1. WS2, doped with 10^20.6 cm⁻³ Nb, grown at 1100 °C with anion share 0.75 and 10^−3.5 bar of hydrogen, annealed at 425 °C: our DFT code (r2SCAN) (remark: hydrogen from H2 or its compound with the anion, whichever gives it the lower chemical potential) log10 hole carrier concentration (cm-3) 20.60, solute supersaturation Δμ -0.184 eV
2. 10^18.73 cm⁻³ Be-doped BAs from growth at 900 °C and anion share 0.5: our DFT code (r2SCAN) log10 hole carrier concentration (cm-3) 18.73, acceptor binding energy 0.0464 eV, log10 of the solid solubility limit in atoms/cm³ 19.52, solute supersaturation Δμ -0.366 eV
3. Si, doped with 10^20.25 cm⁻³ B, grown at 700 °C: HSE (25% exact exchange in Si, 33% in Ge) defect energies with mass action log10 hole carrier concentration (cm-3) 20.20, solute supersaturation Δμ 0.722 eV
4. 4H-SiC, doped with 10^16.7 cm⁻³ Al, grown at 2175 °C with anion share 1 and 10^−1 bar of hydrogen: VASP (PBEsol) (remark: hydrogen from H2 or its compound with the anion, whichever gives it the lower chemical potential) log10 hole carrier concentration (cm-3) 16.50, log10 of the compensating charge density in e/cm³ 14.89, solute supersaturation Δμ -2.44 eV
5. Ga-doped Si with a doping level of 10^18.5 cm⁻³ and a growth temperature of 1100 °C: VASP (PBEsol) log10 hole carrier concentration (cm-3) 18.42, acceptor binding energy 0.0362 eV, log10 of the compensating charge density in e/cm³ 12.66, solute supersaturation Δμ -0.614 eV
6. CuGaSe2, doped with 10^19.3 cm⁻³ Be, grown at 925 °C with anion share 1 and copper share 1: VASP (PBEsol with hybrid band edges) log10 hole carrier concentration (cm-3) 18.53, log10 of the compensating charge density in e/cm³ 20.5, solute supersaturation Δμ -0.413 eV
7. WSe2 grown at 1100 °C with anion share 0.6, incorporating 10% MoSe2 and 10^20.6 tantalum atoms per cm³: VASP (PBEsol with hybrid band edges) log10 hole carrier concentration (cm-3) 20.60, log10 of the solid solubility limit in atoms/cm³ 20.83, solute supersaturation Δμ -0.152 eV
8. Ga-doped Ge with a doping level of 10^20.42 cm⁻³ and a growth temperature of 900 °C: VASP (PBEsol with hybrid band edges) log10 hole carrier concentration (cm-3) 20.42, log10 of the solid solubility limit in atoms/cm³ 20.67, solute supersaturation Δμ -0.199 eV
9. GaP doped to 10^19.6 cm⁻³ with zinc, grown at 1000 °C in 10^−2 bar of hydrogen with the anion chemical potential a fraction 0.2 of the way from the anion-poor to the anion-rich limit, and subsequently annealed at 500 °C: VASP (PBEsol with hybrid band edges) log10 hole carrier concentration (cm-3) 19.20, log10 of the compensating charge density in e/cm³ 18.97, solute supersaturation Δμ 0.0364 eV
10. GaAs doped to 10^17 cm⁻³ with beryllium, grown at 650 °C in 10^−1 bar of hydrogen with the anion chemical potential a fraction 0.4 of the way from the anion-poor to the anion-rich limit, and subsequently annealed at 550 °C: our DFT code (r2SCAN) log10 hole carrier concentration (cm-3) 16.98, solute supersaturation Δμ -1.13 eV
11. MoS2–WS2 alloy (50% WS2) doped with Nb to 10^20.63 cm⁻³, grown at 900 °C, anion share 0.4 and a hydrogen partial pressure of 10^−3.5 bar, with a post-growth anneal at 425 °C: our DFT code (r2SCAN) (remark: hydrogen from H2 or its compound with the anion, whichever gives it the lower chemical potential) log10 hole carrier concentration (cm-3) 20.63, acceptor binding energy 0.104 eV, log10 of the solid solubility limit in atoms/cm³ 20.46, solute supersaturation Δμ 0.106 eV
12. (Nb, Cl)-codoped MoS2 (10^20.7 and 10^20.15 cm⁻³, respectively) grown at 1100 °C and an anion share of 0.86: our DFT code (r2SCAN) log10 hole carrier concentration (cm-3) 20.56, solute supersaturation Δμ 0.156 eV
13. 10^17 cm⁻³ Cd-doped GaSe from growth at 600 °C and anion share 1: VASP (PBEsol with hybrid band edges) log10 hole carrier concentration (cm-3) 16.31, log10 of the compensating charge density in e/cm³ 16.01, log10 of the solid solubility limit in atoms/cm³ 16.54, solute supersaturation Δμ 0.156 eV
14. crystal of ZnTe grown under hydrogen at 10^0 bar, anion share 0.2 and a temperature of 1000 °C, with arsenic doping of 10^16.65 per cm³: VASP (PBEsol with hybrid band edges) log10 hole carrier concentration (cm-3) 17.14, acceptor binding energy 0.0495 eV, log10 of the solid solubility limit in atoms/cm³ 19.59, solute supersaturation Δμ -1.30 eV
15. CuGaO2, doped with 10^19.6 cm⁻³ Mg, grown at 1100 °C with anion share 0.6 and copper share 1 and 10^−1 bar of hydrogen, annealed at 450 °C: our DFT code (r2SCAN) (remark: hydrogen from H2 or its compound with the anion, whichever gives it the lower chemical potential) log10 hole carrier concentration (cm-3) 20.14, acceptor binding energy 0.452 eV
16. Si with 20% Ge, doped with 10^19.5 cm⁻³ Ga, grown at 600 °C: our DFT code (r2SCAN) log10 hole carrier concentration (cm-3) 19.50, solute supersaturation Δμ -0.115 eV
17. Be/Sb-codoped GaAs (40% GaP, N_Be = 10^17.9 cm⁻³, N_Sb = 10^20.5 cm⁻³, T_growth = 1000 °C, anion share = 0.5): VASP (PBEsol with hybrid band edges) log10 hole carrier concentration (cm-3) 17.82, acceptor binding energy 0.0278 eV, solute supersaturation Δμ -0.0579 eV
18. ZnTe grown at 1000 °C with anion share 0.5, incorporating 10% CdTe and 10^19.35 phosphorus atoms per cm³: VASP (PBEsol with hybrid band edges) log10 hole carrier concentration (cm-3) 19.34, acceptor binding energy 0.0452 eV, log10 of the compensating charge density in e/cm³ 17.53, solute supersaturation Δμ 0.133 eV
19. ZnTe, doped with 10^17.35 cm⁻³ Li and 10^20.7 cm⁻³ S, grown at 1000 °C with anion share 1: VASP (PBEsol) log10 hole carrier concentration (cm-3) 19.50, log10 of the compensating charge density in e/cm³ 15.14, solute supersaturation Δμ -0.0164 eV
20. (Zn, Te)-codoped GaSb (10^20.62 and 10^20.3 cm⁻³, respectively) grown at 700 °C and an anion share of 0.9: VASP (PBEsol with hybrid band edges) log10 hole carrier concentration (cm-3) 20.33, log10 of the compensating charge density in e/cm³ 19.72, log10 of the solid solubility limit in atoms/cm³ 20.69, solute supersaturation Δμ -0.0743 eV
21. 10^17.5 cm⁻³ Cu-doped ZnTe from growth at 320 °C and anion share 1: VASP (PBEsol) log10 hole carrier concentration (cm-3) 17.41, log10 of the solid solubility limit in atoms/cm³ 19.63, solute supersaturation Δμ -0.519 eV
22. GaSb, doped with 10^19.65 cm⁻³ Be, grown at 600 °C with anion share 0.54: HSE (33% exact exchange) defect energies in mass action log10 hole carrier concentration (cm-3) 19.65, log10 of the compensating charge density in e/cm³ 14.15, log10 of the solid solubility limit in atoms/cm³ 19.76, solute supersaturation Δμ -0.0474 eV
23. MoSe2 grown at 800 °C with anion share 0.6, incorporating 30% MoTe2 and 10^20.6 niobium atoms per cm³: VASP (PBEsol with hybrid band edges) log10 hole carrier concentration (cm-3) 20.60, log10 of the solid solubility limit in atoms/cm³ 20.61, solute supersaturation Δμ -0.00606 eV
24. 10^20.55 cm⁻³ Zn-doped GaAs from growth at 900 °C and anion share 0.7: HSE (33% exact exchange) defect energies in mass action log10 hole carrier concentration (cm-3) 20.43, log10 of the solid solubility limit in atoms/cm³ 20.22, solute supersaturation Δμ 0.142 eV